Simulation summary

Compound, Symmetry, Case, Functional, Remark, Result
CdCrSe2, R3m, +2% uniaxial strain along [11-20], SevenNet-0 (machine-learned potential), -, "strain energy E_s 0.677 meV per atom; uniaxial stress (+ tensile, − compressive) 0.390 GPa"
CoN, F-43m, "-3.6% uniaxial strain along [111], other dimensions held", PET-OMAD-S (machine-learned potential), -, "strain energy E_s 12.90 meV per atom; uniaxial stress (+ tensile, − compressive) -12.74 GPa"
platinum dibismuthide, P31m, (0001) in-plane biaxial strain of -1.5%, r²SCAN, doubtful, strain energy E_s 3.693 meV per atom
GaBAs2, R3m, "+3% biaxial strain in the (0001) plane, other dimensions held", PET-OMAD-S (machine-learned potential), -, strain energy E_s 18.86 meV per atom; mean in-plane stress (negative in compression) 5.319 GPa